Simulation summary

SevenNet-l3i5+D3(BJ) (machine-learned potential) predicts that BeRuSi in I4mm has an elastic constant C44 of 68.42 GPa, a Poisson's ratio (Hill average) of 0.354, a longitudinal speed of sound in a polycrystal of 7.125 km/s, a transverse speed of sound in a polycrystal of 3.390 km/s and an elastic Debye temperature of 511.8 K.
MACE-MPA-0 (machine-learned potential) predicts that trigonal Cs$_3$Na$_3$P$_2$ in P3m1 has an elastic constant C44 of 3.40 GPa, a Poisson's ratio (Hill average) of 0.259, a longitudinal speed of sound in a polycrystal of 2.696 km/s, a transverse speed of sound in a polycrystal of 1.537 km/s and an elastic Debye temperature of 149.5 K.
MACE-MPA-0 (machine-learned potential) predicts that tetragonal WFeIr$_2$ in P4/mmm (on the lattice of NbFeIr2) has an elastic constant C44 of 171.6 GPa, a Poisson's ratio (Hill average) of 0.221, a longitudinal speed of sound in a polycrystal of 5.124 km/s, a transverse speed of sound in a polycrystal of 3.067 km/s and an elastic Debye temperature of 414.6 K.
PET-MAD-S 1.6+D3(BJ) (machine-learned potential) predicts that tetragonal BeHg$_2$ZnTe$_4$ in P$\bar{4}$m2 has an elastic constant C44 of 26.80 GPa, a Poisson's ratio (Hill average) of 0.320, a longitudinal speed of sound in a polycrystal of 3.268 km/s, a transverse speed of sound in a polycrystal of 1.683 km/s and an elastic Debye temperature of 181.5 K.
PBEsol+D3(BJ) gives tetragonal CdHgSe$_2$ in P$\bar{4}$m2 an elastic constant C44 of 16.47 GPa, a Poisson's ratio (Hill average) of 0.415, a longitudinal speed of sound in a polycrystal of 3.353 km/s, a transverse speed of sound in a polycrystal of 1.281 km/s and an elastic Debye temperature of 143.5 K.
SevenNet-l3i5 (machine-learned potential) gives trigonal Ga$_3$B$_3$As$_4$P$_2$ in P3m1 an elastic constant C44 of 33.99 GPa, a Poisson's ratio (Hill average) of 0.301, a Vickers hardness (empirical estimate) of 5.754 GPa, a longitudinal speed of sound in a polycrystal of 5.266 km/s, a transverse speed of sound in a polycrystal of 2.809 km/s and an elastic Debye temperature of 361.4 K.
SevenNet-l3i5 (machine-learned potential) gives tetragonal YLu$_2$Ag$_3$ in P4/mmm an elastic constant C44 of 30.38 GPa, a Poisson's ratio (Hill average) of 0.352, a longitudinal speed of sound in a polycrystal of 3.343 km/s, a transverse speed of sound in a polycrystal of 1.597 km/s and an elastic Debye temperature of 187.4 K.
PET-OMat-S (machine-learned potential) gives trigonal GaAl$_3$B$_2$N$_6$ in P3m1 an elastic constant C44 of 106.8 GPa, a Poisson's ratio (Hill average) of 0.297, a Vickers hardness (empirical estimate) of 15.33 GPa, a longitudinal speed of sound in a polycrystal of 9.605 km/s, a transverse speed of sound in a polycrystal of 5.159 km/s and an elastic Debye temperature of 815.6 K.
PET-OMAD-S (machine-learned potential) gives rhombohedral Ti$_4$C$_3$Pb in R$\bar{3}$m an elastic constant C44 of 58.13 GPa, a Poisson's ratio (Hill average) of 0.272, a longitudinal speed of sound in a polycrystal of 6.162 km/s, a transverse speed of sound in a polycrystal of 3.451 km/s and an elastic Debye temperature of 491.5 K.
MACE-MPA-0 (machine-learned potential) gives AlB2-type MnB$_2$ in P6/mmm (remark: not the ground state; doubtful: it relaxed to a cell whose proportions differ from the given one's by over 8%) an elastic constant C44 of 191.7 GPa, a Poisson's ratio (Hill average) of 0.221, a longitudinal speed of sound in a polycrystal of 8.936 km/s, a transverse speed of sound in a polycrystal of 5.350 km/s and an elastic Debye temperature of 915.0 K. When it is measured, the Debye temperature is 630 K (calorimetric, low-temperature heat capacity).
PET-OMat-S (machine-learned potential) predicts that tetragonal PtPd$_3$Ge$_2$Si$_2$ in P4mm has an elastic constant C44 of 57.61 GPa and a Poisson's ratio (Hill average) of 0.370.
MEAM (force field) gives tetragonal Cr$_2$Fe$_5$Ni in I4/mmm an elastic constant C44 of 75.20 GPa, a Poisson's ratio (Hill average) of 0.379, a longitudinal speed of sound in a polycrystal of 5.612 km/s, a transverse speed of sound in a polycrystal of 2.479 km/s and an elastic Debye temperature of 366.7 K.
DFT-PBEsol predicts that cubic PdAgZnCd in F$\bar{4}$3m has an elastic constant C44 of 51.94 GPa and a Poisson's ratio (Hill average) of 0.433.
SevenNet-0 (machine-learned potential) gives tetragonal VMoNi$_8$ in P4/m an elastic constant C44 of 91.02 GPa, a Poisson's ratio (Hill average) of 0.366, a longitudinal speed of sound in a polycrystal of 5.543 km/s, a transverse speed of sound in a polycrystal of 2.549 km/s and an elastic Debye temperature of 380.5 K.
PET-OMat-S (machine-learned potential) predicts that tetragonal MoBO4 in I-4 (remark: doubtful: it relaxed to a cell whose proportions differ from the given one's by over 8%) has an elastic constant C44 of 11.84 GPa, a Poisson's ratio (Hill average) of 0.242, a longitudinal speed of sound in a polycrystal of 3.294 km/s, a transverse speed of sound in a polycrystal of 1.922 km/s and an elastic Debye temperature of 256.1 K.
PET-MAD-S 1.6 (machine-learned potential) gives trigonal Pb$_3$SSe$_2$ in P$\bar{3}$m1 an elastic constant C44 of 38.35 GPa, a Poisson's ratio (Hill average) of 0.295, a longitudinal speed of sound in a polycrystal of 3.234 km/s, a transverse speed of sound in a polycrystal of 1.743 km/s and an elastic Debye temperature of 189.4 K.